Calculated properties

Q: What does DFT-r2SCAN give for the N interstitial at the coincidence-lattice interface between tetragonal WSi2(110) and Si-terminated 3C-SiC(111) (one solute atom per 0.71 nm², matched at 4:9 surface cells, rotated by 0.2°, SiC strained by -1.7% and -2.5%) (remark: not checked against measurements; an idealized interface, with no sites tried inside the SiC; includes a transfer of charge that parted faces wouldn't have)?
A: The E_seg^FS, interstitial solute from bulk WSi2 to the SiC fracture surface (negative = bound) is -4.75 eV.